Task: estimate the DFT-r2SCAN result for Sr$_4$PdZn in #15.
Answer: elastic constant C$_{46}$ 1.6 GPa

Task: estimate the DFT-r2SCAN result for Sr$_2$Sc$_2$Si$_2$O in #139.
Answer: elastic constant C$_{11}$ 146 GPa, elastic constant C$_{12}$ 54.6 GPa, elastic constant C$_{13}$ 24.2 GPa, elastic constant C$_{33}$ 90.7 GPa, elastic constant C$_{44}$ 39.8 GPa and elastic constant C$_{66}$ 82.0 GPa

Task: estimate the DFT-r2SCAN result for La(SH)S in #11 (remark: elastically unstable).
Answer: elastic constant C$_{46}$ 0.2 GPa

Task: estimate the DFT-r2SCAN result for Li$_2$B$_2$Se$_5$ in #15.
Answer: elastic constant C$_{44}$ 40.3 GPa, elastic constant C$_{55}$ 30.8 GPa, elastic constant C$_{66}$ 39.5 GPa, elastic constant C$_{15}$ -4.7 GPa, elastic constant C$_{25}$ 9.3 GPa and elastic constant C$_{35}$ 13.0 GPa

Task: estimate the DFT-r2SCAN result for Y$_2$OS$_2$ in #14.
Answer: elastic constant C$_{44}$ 51.2 GPa, elastic constant C$_{55}$ 40.1 GPa, elastic constant C$_{66}$ 58.4 GPa, elastic constant C$_{15}$ -12.5 GPa, elastic constant C$_{25}$ -2.0 GPa and elastic constant C$_{35}$ -6.7 GPa

Q: What does DFT-r2SCAN give for CuBSeS in #24?
A: The elastic constant C$_{44}$ is 79.1 GPa, the elastic constant C$_{55}$ is 71.9 GPa and the elastic constant C$_{66}$ is 82.2 GPa.

Task: estimate the DFT-r2SCAN result for MnRu$_2$As in #225.
Answer: elastic constant C$_{11}$ 353 GPa, elastic constant C$_{12}$ 160 GPa and elastic constant C$_{44}$ 92.2 GPa

Task: estimate the DFT-r2SCAN result for VCr2Pt9 in P4/mmm.
Answer: elastic constant C$_{11}$ 351 GPa, elastic constant C$_{12}$ 192 GPa, elastic constant C$_{13}$ 191 GPa, elastic constant C$_{33}$ 350 GPa, elastic constant C$_{44}$ 114 GPa and elastic constant C$_{66}$ 123 GPa